Simulation summary

Q: What does r²SCAN give for V5W2Mo (I4/mmm)?
A: The bulk modulus is 216 GPa.

Task: estimate the r²SCAN result for Zn₅Rh₆Mn (Cmmm).
Answer: bulk modulus 192 GPa

Task: estimate the r²SCAN result for ZnNi₂Hf₂ (P4/mbm).
Answer: bulk modulus 151 GPa

Task: estimate the r²SCAN result for TiZrSc₂N₄ (P2/m).
Answer: bulk modulus 243 GPa

Q: What does r²SCAN give for PtNi₃Ca₂ (R3̄m)?
A: The bulk modulus is 113 GPa.

Q: What does r2SCAN+U give for CaV4O10 (Pmm2)?
A: The bulk modulus is 61 GPa.

Task: estimate the r²SCAN result for CuPd₆Nb (P4/mmm).
Answer: bulk modulus 190 GPa

Q: What does r²SCAN give for Bi₄PdNi₂ (C2/m)?
A: The bulk modulus is 69 GPa.

Q: What does r²SCAN give for MnMg₄B₁₀ (P6/mmm)?
A: The bulk modulus is 160 GPa.

Task: estimate the r²SCAN result for Al₂Ga₂Ba₃ (Immm).
Answer: bulk modulus 28 GPa

Task: estimate the r²SCAN result for Li3Sc(BO3)2 (P21/c).
Answer: bulk modulus 99 GPa

Task: estimate the r²SCAN result for AuCa₂SrN (P4/mmm).
Answer: bulk modulus 54 GPa

Q: What does r²SCAN give for Ga₂AgSc (Pnma)?
A: The bulk modulus is 98 GPa.

Q: What does r2SCAN+rVV10 give for Bi₄As₃Te (Pm)?
A: The bulk modulus is 44 GPa.

Q: What does r²SCAN give for Cu2Nb8O21 (C2/m)?
A: The bulk modulus is 225 GPa.

Task: estimate the r2SCAN+rVV10 result for C₃H₁₆Cd₂N₂O₁₄S₃ (P1̄).
Answer: bulk modulus 31 GPa

Q: What does r²SCAN give for TiNdGe (P4/nmm)?
A: The bulk modulus is 79 GPa.

Task: estimate the r2SCAN+rVV10 result for Ga₂TeS₄ (I4/m).
Answer: bulk modulus 29 GPa

Q: What does r2SCAN+rVV10 give for SnSrF₄ (P4/nmm)?
A: The bulk modulus is 37 GPa.

Q: What does r²SCAN give for Al₄Mg (I4/m)?
A: The bulk modulus is 77 GPa.

Task: estimate the r²SCAN result for Ni2RhPd (P4/mmm).
Answer: bulk modulus 212 GPa

Task: estimate the r²SCAN result for Ga₂Sc₂Y₂O (I4/mmm).
Answer: bulk modulus 87 GPa

Q: What does r²SCAN give for GdSi (Pnma)?
A: The bulk modulus is 89 GPa.

Task: estimate the r²SCAN result for GaAg₆Mg (P4/mmm).
Answer: bulk modulus 94 GPa